Computed values

Compound  Space group  System  Functional  Calculated E_g [eV]
ordered CaCuAs0.5Sb0.5  P-6m2  (11-20)-oriented surface, thickness t = 8.6 Å  hybrid DFT (HSE06)  1.24